When an iridium atom occupying a strontium lattice site (6-fold site) in Sr3SiO5 (tristrontium silicate) (#130) (1 out of 12) is calculated with BLYP, the net spin moment of the cell is 1 μB and the largest spin moment on one atom is 0.659 μB.

When a zirconium atom occupying a calcium lattice site in brownmillerite-type dicalcium aluminate (1 out of 8) is calculated with GGA-PBEsol, the net spin moment of the cell is 1.926 μB and the largest spin moment on one atom is 0.614 μB.

When Ge substituting for Al (site 1 of 2) in InAl2P3 (R3) (1 in 16) is calculated with MS-B86bl, the net spin moment of the cell is 0.995 μB and the largest spin moment on one atom is 0.144 μB.

When a nickel atom occupying a chromium lattice site in Mg2InCr3S8 (#166) (1 out of 6) is calculated with GGA-PBEsol (remark: not the ground state; doubtful: the moment doesn't fit the electron count, so bands are partly filled on this k-mesh), the net spin moment of the cell is 15.78 μB and the largest spin moment on one atom is 2.782 μB.

We ran r²SCAN on a neutral barium vacancy defect (9-fold site) in Ba3Ru2O7 (#139) (24-atom supercell) (remark: doubtful) and found that its net spin moment of the cell is 10.43 μB.

We ran r²SCAN on Si substituting for P in Ba2AuP (R3m) (1 in 7) and found that its net spin moment of the cell is 1 μB and its largest spin moment on one atom is 0.142 μB.

When a beryllium atom occupying a tin lattice site in 1T-tin disulfide (1 out of 9) is calculated with r²SCAN (remark: doubtful: the moment doesn't fit the electron count, so bands are partly filled on this k-mesh), the net spin moment of the cell is 1.479 μB and the largest spin moment on one atom is 0.185 μB.

We ran LDA on a titanium atom occupying an arsenic lattice site in a sheet of InAsS3 (1 out of 4) and found that its net spin moment of the cell is 0.996 μB and its largest spin moment on one atom is 0.520 μB.

We ran TPSS on a neutral antimony-on-aluminum antisite defect (next to 1 As and 3 P) in Al4PAsSb2 (#160) (32-atom supercell) and found that its net spin moment of the cell is 0.074 μB and its largest spin moment on one atom is 0.012 μB.

We ran r²SCAN on a neutral Ba vacancy (site 1 of 2) in Ba3As2P (P-62m) (36-atom cell) and found that its net spin moment of the cell is 1.998 μB and its largest spin moment on one atom is 0.171 μB.

When Mg substituting for Si (site 3 of 3) in 6H-SiC (P63mc) (1 in 24) is calculated with GGA-PBEsol (remark: doubtful: the moment doesn't fit the electron count, so bands are partly filled on this k-mesh), the net spin moment of the cell is 0.625 μB and the largest spin moment on one atom is 0.092 μB.

When a germanium atom occupying a bismuth lattice site (site 2 of 2) in Ca2Bi2O7 (#74) (1 out of 8) is calculated with r²SCAN, the net spin moment of the cell is 1 μB and the largest spin moment on one atom is 0.190 μB.

We ran r2SCAN+D3(BJ) on Cl substituting for S in SiSSe (P-1) (1 in 12) and found that its net spin moment of the cell is 1 μB and its largest spin moment on one atom is 0.278 μB.

We ran r2SCAN+D3(BJ) on a scandium atom occupying a barium lattice site in tetragonal barium peroxide (doped with 12.5% scandium) and found that its net spin moment of the cell is 1 μB and its largest spin moment on one atom is 0.663 μB.

When a neutral niobium interstitial in TaNbO5 (#10) (28-atom supercell) is calculated with r²SCAN (remark: doubtful: the moment doesn't fit the electron count, so bands are partly filled on this k-mesh), the net spin moment of the cell is 1.573 μB and the largest spin moment on one atom is 0.595 μB.

When a zinc atom occupying an iron lattice site in La2FeAlO6 (#87) (1 out of 4) is calculated with AM05+U (remark: not the ground state), the net spin moment of the cell is 14 μB and the largest spin moment on one atom is 4.235 μB.

When a rhenium atom occupying a lutetium lattice site in M-fergusonite lutetium niobate (1 out of 4) is calculated with r²SCAN, the net spin moment of the cell is 2 μB.

When a neutral bromine vacancy defect in CsO4Br (#141) (24-atom supercell) is calculated with r2SCAN+SOC (remark: doubtful: the run may have ended in a false, metastable or unconverged electronic or spin state), the net spin moment of the cell is 3 μB and the largest spin moment on one atom is 0.627 μB.

We ran mBEEF on Cu substituting for Si in Mg2SiO4 (Cmc21) (1 in 6) and found that its net spin moment of the cell is 1 μB and its largest spin moment on one atom is 0.474 μB.

We ran r²SCAN on an oxygen atom occupying a phosphorus lattice site (site 3 of 3) in In4P2AsSb (#25) (1 out of 8) (remark: doubtful: the moment doesn't fit the electron count, so bands are partly filled on this k-mesh) and found that its net spin moment of the cell is 0.556 μB and its largest spin moment on one atom is 0.025 μB.

When a selenium atom occupying a bromine lattice site (site 1 of 3) in K2CuBr3 (#62) (1 out of 24) is calculated with LDA, the net spin moment of the cell is 1 μB and the largest spin moment on one atom is 0.473 μB.

We ran HSE06 on a phosphorus atom occupying a sulfur lattice site in SrCuSF (#129) (1 out of 8) (remark: doubtful) and found that its net spin moment of the cell is 1 μB.

When a vanadium atom occupying a hafnium lattice site in t-hafnia (doped with 6.25% vanadium) is calculated with TASK, the net spin moment of the cell is 1 μB and the largest spin moment on one atom is 1.022 μB.

When a zinc atom occupying a nitrogen lattice site in CuBC4N4 (copper(I) tetracyanoborate) (#215) (1 out of 16) is calculated with r2SCAN+D3(BJ)-ATM, the net spin moment of the cell is 1 μB and the largest spin moment on one atom is 0.748 μB.